First-principles data

Q: What does r2SCAN+D4 give for Sr2N (R-3m)?
A: The density of states within about 0.4 eV of the Fermi level is 0.297 states/eV per atom.

Q: What does PBEsol give for the (11-20) surface of MnHgSeTe (P3m1) (8.8 Å film) (remark: not the ground state; doubtful: the gap is so narrow that the bands may be crossed or inverted)?
A: The calculated band gap is 0.14 eV.